Computed values

At the r²SCAN level, TiNiIn (P63/mmc) (on the lattice of TiPtIn) shows a (ρλ)_avg over directions of 13.33 10⁻¹⁶ Ω m², a bulk resistivity × MFP, basal plane of 23.44 10⁻¹⁶ Ω m² and a ρ0 × λ (∥ c) of 7.160 10⁻¹⁶ Ω m².

At the GGA-PBEsol level, MgTiAgIn (P4mm) shows a (ρλ)_avg over directions of 13.83 10⁻¹⁶ Ω m², a bulk resistivity × MFP, basal plane of 14.24 10⁻¹⁶ Ω m², a ρ0 × λ (∥ c) of 13.09 10⁻¹⁶ Ω m², a Poisson's ratio (Voigt–Reuss–Hill average) of 0.304, a polycrystalline P-wave velocity of 4.426 km s⁻¹ and a polycrystalline shear wave velocity of 2.348 km s⁻¹.

According to GGA-PBEsol, Ni2CuIn (P4/mmm) has a (ρλ)_avg over directions of 15.65 10⁻¹⁶ Ω m², a bulk resistivity × MFP, basal plane of 20.01 10⁻¹⁶ Ω m², a ρ0 × λ (∥ c) of 10.90 10⁻¹⁶ Ω m², a Poisson's ratio (Voigt–Reuss–Hill average) of 0.312, a polycrystalline P-wave velocity of 5.206 km s⁻¹ and a polycrystalline shear wave velocity of 2.721 km s⁻¹.

According to GGA-PBEsol, BaRh2As (R-3m) has a (ρλ)_avg over directions of 20.12 10⁻¹⁶ Ω m², a bulk resistivity × MFP, basal plane of 16.19 10⁻¹⁶ Ω m², a Poisson's ratio (Voigt–Reuss–Hill average) of 0.367, a polycrystalline P-wave velocity of 3.635 km s⁻¹, a polycrystalline shear wave velocity of 1.668 km s⁻¹ and an elastic Debye temperature θD of 201.3 K.